amorphous GeSe2, one CH4 molecule by rev-vdW-DF2 on r2SCAN+rVV10 geometries (remark: not checked against measurements; a learned potential made the glass; in some cells the gas only turns or shifts at the saddle, or the barrier is only a lower bound for its path, or a lower path may be missing, or counted from a lower form of the glass) -> barrier to diffusion (highest point of the easiest path through the glass, relative to the lowest site, median over 5 cells) 1.08 eV